Simulation summary

formula & symmetry & observed & theory & theoretical max. energy gap near EF [eV] & theoretical E_LUMO − E_HOMO [eV] \\
\hline
anatase HfO2 & I4_1/amd & HfO2 (monoclinic, P21/c): band gap 5.7 eV & PBE & 4.408 & 4.408 \\